Simulation summary

formula	space group	system	functional	remark	result
monoclinic hafnium(IV) oxide	No. 14	Ti$_{Hf}$-Li$_{i}$, charge -1, spin 1, about C1 symmetry, nucleus: O with 1 Li at 2.14 Å, 3 Hf at 2.16 to 2.22 Å and 1 Ti at 2.29 Å, 2.29 Å from the atom with the most spin	PBEsol on HSE06 geometries	-	isotropic ¹⁷O hyperfine coupling a 1.53 MHz; axial ¹⁷O hyperfine coupling b (A∥ = a + 2b) -0.93 MHz; quadrupole coupling eQVzz/h of ¹⁷O 0.70 MHz; net spin on the atom (in its Voronoi cell) 0.031 electrons
amorphous In-Ga-Zn oxide (In:Ga:Zn = 1:4:1)	-	O atom (bonded to 2 In and 2 Ga; 3.84 Å from the defect) at interstitial H (charge +1; as a hydroxyl; nearest metals Ga at 2.3 Å, Zn at 2.3 Å, Ga at 2.4 Å, Ga at 2.5 Å and In at 2.8 Å)	DFT-r2SCAN	such values missed their lab check; a learned potential made the glass	quadrupole coupling C_Q of ¹⁷O 2.39 MHz; field-gradient asymmetry η 0.71
the reactant complex of the gas-phase abstraction WO2Cl2 + GeH3 → WO2Cl + GeH3Cl	-	doublet	ωB97X-D3(BJ)	-	entropy at 298 K and 1 bar relative to the separated reactants -143.8 J/(mol K); W-Ge distance (additional bond between the two reactants) 2.80 Å; W-Ge Mayer bond order (additional bond between the two reactants) 0.45; total Hirshfeld charge on the first reactant's atoms -0.20 e; net spin population on the first reactant's atoms 0.54
gaseous Si(NH2)(NMe2)2	-	name: amidobis(dimethylamido)silicon	binary-encounter-Bethe (BEB) theory on Hartree-Fock orbitals with an ωB97M-V threshold	this method missed its lab check	peak total electron-impact ionization cross section 21.3 Å²
single silver adatom at an A-type step, with its square microfacet, on Hf(0001)	-	-	DFT-PBEsol	-	distance to the nearest Hf atom (at the step's foot) 2.83 Å; magnitude of its Hirshfeld spin moment (at the step's foot) 0.00 μB
AlN, layered hexagonal, buckling suppressed by constraint, cation-site dopants Ca (16.7%) and Sn (16.7%)	-	cell and ions relaxed to zero stress, single Al$_{32}$Ca$_{8}$Sn$_{8}$N$_{48}$ SQS cell	DFT-PBEsol	not checked against measurements	lattice constant a 3.476 Å; lattice constant c 4.415 Å
CoSi$_{2}$(111) (bare, Si-Co-Si termination)	-	N atom (bonded to H and 2 C, and to Si of the surface) of intact adsorbed HNEtMe, adsorption density 0.91 nm⁻²	RPBE ΔSCF on r²SCAN+rVV10 geometries	not checked against measurements	core-level N 1s binding-energy shift (relative to N bonded to H and 2 C in gaseous HNEtMe, after adding the adsorbate-free surface's work function) 1.08 eV
silylation Co(acac)2 + SiH$_{2}$Cl$_{2}$ → Co(SiHCl$_{2}$)(acac) + acacH in the gas phase	-	Hacac: acetylacetone (enol), acac: acetylacetonate	transition-state theory with Eckart tunneling on ωB97M-V//ωB97X-D3(BJ)	not checked against measurements	log10 of the rate constant in cm³ molecule⁻¹ s⁻¹ (100 °C, high-pressure limit) -35.2; log10 of the rate constant in cm³ molecule⁻¹ s⁻¹ (200 °C, high-pressure limit) -30.9; log10 of the rate constant in cm³ molecule⁻¹ s⁻¹ (300 °C, high-pressure limit) -28.0; log10 of the rate constant in cm³ molecule⁻¹ s⁻¹ (400 °C, high-pressure limit) -26.0
coherently strained Si$_{0.5}$Ge$_{0.5}$ on (001) silicon	-	Si atom (bonded to 4 Si at 2.34 to 2.43 Å; 2.3 Å from the defect's centre; 2.0 Å into the Si from the interface) at a Si vacancy (charge -1; spin moment 1 μB; 3.4 Å into the Si from the interface) in a stack	r²SCAN ΔSCF on HSE06 geometries	atoms' shifts narrowly missed their lab check; one small model of the interface; the mean of any spin-split line; atoms move off their sites; the frozen core made Si's shifts 12% too large in test molecules	core-level Si 2p binding-energy shift (relative to the same atom without the defect) -0.36 eV
nitrogen substituting for oxygen near the interface of amorphous HfO$_{2}$ on amorphous In$_{3}$GaZn$_{2}$O$_{8}$	-	0.5 Å into the amorphous HfO2 from interface 1, at a site bonded to 2 Hf + 1 In + 1 Zn, Fermi level at the VBM of amorphous In3GaZn2O8, against N2 molecules and O2 molecules	DFT-r2SCAN	one site in one model; not checked against measurements	formation energy (charge 0) 5.06 eV; formation energy (charge -1) 5.20 eV
4H-SiC(0001) surface with each topmost Si atom terminated by one OH group	-	band of the Si-O stretch of OH bonded to Hf and Si (2 modes per cell) at the reacting site after the step O-H* + HfCl4 → O-HfCl3* + HCl, computational cell 1.0 nm² in area	rev-vdW-DF2	an idealized termination; the product may have lower forms	mean length of the stretching bonds 1.712 Å
free monolayer of h-BN	-	one impact of a neutral 5 eV H atom, incident along the normal, aimed at a point 0.1 Å from the highest B atom, on a line that passes 0.10 Å from B at the top and 1.38 Å from N at the top, slab at 0 K, depths below the host's highest atom, negative above it	r²SCAN molecular dynamics	one trajectory, not a mean	gain in potential energy (at 12.7 fs) 0.24 eV; gain in potential energy (at 14.9 fs) 0.27 eV; gain in potential energy (at 55.1 fs) 0.31 eV
pristine Ir(111)	-	band of the Hf-N stretch of N bonded to two C, Hf and Ir (mixed with the skeletal bend at N bonded to two C, Hf and Ir; one mode per cell) at the reacting site after the step Hf(NMe2)4 → Hf(NMe2)3* + NMe2*, computational cell 1.0 nm² in area	rev-vdW-DF2	such values missed their lab check in r2SCAN+rVV10; the product may have lower forms	harmonic wavenumber 514 cm-1
a-GaZnO (Ga:Zn = 1:5)	-	O atom (bonded to 4 Zn; 3.70 Å from the defect) at interstitial H (charge +1; as a hydroxyl; nearest metals Zn at 2.3 Å, Zn at 2.4 Å, Zn at 2.4 Å, Ga at 2.6 Å and Zn at 3.1 Å)	HSE06 on r²SCAN geometries	such values missed their lab check; a learned potential made the glass; includes a lasting rearrangement of the glass	quadrupole coupling C_Q of ¹⁷O -1.38 MHz
addition reaction RuOF$_{4}$ + HF → Ru(OH)F$_{5}$ in the gas phase	-	-	transition-state theory with Eckart tunneling on PW6B95-D3(BJ)//ωB97X-D3(BJ)	not checked against measurements; spin-contaminated; needs a change of spin, so may be far slower; another path, which needs no crossing of spins, may set the rate; may be far slower at low pressure	log10 of the rate constant in cm³ molecule⁻¹ s⁻¹ (100 °C, triplet path, high-pressure limit) -29.8; log10 of the rate constant in cm³ molecule⁻¹ s⁻¹ (200 °C, triplet path, high-pressure limit) -26.0; log10 of the rate constant in cm³ molecule⁻¹ s⁻¹ (300 °C, triplet path, high-pressure limit) -23.6; log10 of the rate constant in cm³ molecule⁻¹ s⁻¹ (400 °C, triplet path, high-pressure limit) -21.8
scission of Si$_{3}$H$_{8}$* into SiH$_{3}$SiH$_{2}$* and SiH$_{3}$* on Si-terminated WSi$_{2}$ (112) in its tetragonal form, precovered with 9.6 CO per nm²	-	slab area 1.24 × 10⁻¹⁴ cm² per cell	optB88-vdW//rev-vdW-DF2	the same calculation in rev-vdW-DF2 missed its lab check on clean surfaces' barriers; the surface itself rearranges; the layer rearranges into a lower form than its reference; an adsorbed state may be short-lived; the layer has a lower arrangement that the search missed; counts from the reactant's rearranged layer; the search may have missed a lower arrangement of the layer; may include a further rebuilding of the surface; the layer is metastable; a lower path may have been missed; no saddle, and the path may rise further	energy of the proposed path's top above the separately adsorbed products 3.13 eV
reaction Ni(iPr-amd)2* → Ni(iPr-amd)* + iPr-amd* on Al/Ni-terminated NiAl(110) precovered with 8.5 H per nm²	-	1.64 nm² cell, iPr-amd: N,N'-diisopropylacetamidinate	r²SCAN+rVV10//rev-vdW-DF2	the same calculation in rev-vdW-DF2 missed its lab check on clean surfaces' barriers; the barrier may be far too high, as the path may not begin at the reactant's lowest pose; the surface itself rearranges; DFT didn't follow the whole path	activation barrier from the adsorbed reactant 0.45 eV
ScAl7N8	Cm	Ir on Al's site, an ordered alloy, on the 2a site with 4 N neighbours at a mean 1.91 Å	DD-RSH-CAM	spin-orbit coupling matters here, and is left out; less sure for a partly filled d or f shell	transition level above valence band (-1/-2) 4.55 eV; transition level below conduction band (-1/-2) 1.45 eV; transition level above valence band (-2/-3) 5.39 eV; transition level below conduction band (-2/-3) 0.62 eV
F_N defect near the interface of Si$_{3}$N$_{4}$ with the polar faces of GaN	-	Ga-face GaN(0001)/Si$_{3}$N$_{4}$, interface no. 1, 3.2 Å on the GaN side	DFT-HSE06	one site in one model; this method missed its lab check	transition level above valence band of GaN (+2/0) 2.53 eV
the reaction Ti(CH3)Cl3* + Al* → Ti(CH3)Cl2* + AlCl* on Al-terminated Al3Ti(110)	-	-	harmonic transition-state theory on r²SCAN+rVV10//rev-vdW-DF2	the same calculation in rev-vdW-DF2 missed its lab check on barriers	log10 of the forward rate constant in s⁻¹ (200 °C, per site at unit coverages) 4.5; log10 of the forward rate constant in s⁻¹ (300 °C, per site at unit coverages) 6.0; log10 of the forward rate constant in s⁻¹ (400 °C, per site at unit coverages) 7.1
alpha-Al2O3	R-3c	Ca on Al's site next to Hf on Al's site, charge 0, atom: O with 2 Al at 1.84 to 1.86 Å, 1 Hf at 2.06 Å and 1 Ca at 2.36 Å, 2.1 Å from the defect	PBEsol ΔSCF on r²SCAN geometries	such values missed their lab check	core-level O 1s binding-energy shift (relative to the perfect crystal) -0.38 eV
aqueous conversion of [La(SO4)2(H2O)7]⁻ (capped square antiprismatic, singlet, ligand bound by 2 sulfuryl O) to [La(SO4)2(H2O)6]⁻ (capped square antiprismatic, singlet, ligand bound by 3 sulfuryl O)	-	balanced by liquid water; ligand, in any protonation state: sulfate	ωB97M-V/SMD//B3LYP-D4 with 12 explicit outer waters and a learned potential's vibrations	not checked against measurements; unsure by about 10 kJ/mol	standard Gibbs energy change at 25 °C 0.0 kJ/mol
a-InGaO (In:Ga = 1:1)	-	O atom (bonded to 1 In and 2 Ga; to 1 In and 3 Ga without the defect; 2.14 Å from the defect) at an O vacancy holding two H (charge +2; as one H on metal and a hydroxyl; the missing O was bonded to 2 In and 2 Ga; nearest metals Ga at 2.0 Å, In at 2.3 Å, Ga at 2.3 Å, In at 3.0 Å and In at 3.3 Å)	DFT-r2SCAN	not checked against measurements; a learned potential made the glass; without the cell's charged background, about 0.2 eV higher per unit of positive charge; with the core hole its sign may differ	initial-state O 1s binding-energy shift (relative to its element's mean in the defect-free film) 0.33 eV; initial-state O 1s binding-energy shift (relative to the same atom without the defect) -0.30 eV
aqueous equilibrium [WO$_{3}$(OH)]⁻ + C$_{6}$H$_{6}$O$_{3}$ ⇌ [WO$_{2}$(C$_{6}$H$_{5}$O$_{3}$)(OH)$_{2}$]⁻	-	ligand, in any protonation state: maltolate	PBE0-D3(BJ)/SMD//B3LYP-D4 with no outer waters	not checked against measurements, and ωB97M-V/SMD's mean absolute error on binding constants is 9.3 log units	log10 of the equilibrium constant at 25 °C 1.8